Calculated properties

With LAK, we obtain for rutile hafnium oxide (+1% biaxial strain in the (001) plane) an energy difference ΔE with respect to the unstrained lattice of 2.458 meV/atom and a mean biaxial stress (tension positive) of 3.877 GPa.

With r2SCAN+rVV10, we obtain for Zn2Ni3Si (R-3m) a volume of 11.8 Å3/atom.